DFT results

Within r2SCAN + spin-orbit coupling, hole transport in cadmium polonide in F-43m (remark: The undoped crystal's own electrons and holes change the coefficient by 10 μV/K or more up to 10¹⁹ per cm³ at 300 K, up to 10¹⁹ at 600 K and up to 10²⁰ at 900 K, and the second set's often at heavier doping and lower temperature too. Those values, of which some even have their sign reversed, hang on the gap, and on giving electrons and holes the same relaxation time. r2SCAN can close a real gap. HSE06 gives these bands no gap) is found to have a Seebeck coefficient at 300 K and a carrier concentration of 1e+18 cm⁻³ of -30 μV/K, a Seebeck coefficient at 300 K and a carrier concentration of 1e+19 cm⁻³ of 134 μV/K, a Seebeck coefficient at 300 K and a carrier concentration of 1e+20 cm⁻³ of 85 μV/K and a Seebeck coefficient at 300 K and a carrier concentration of 1e+21 cm⁻³ of 24 μV/K.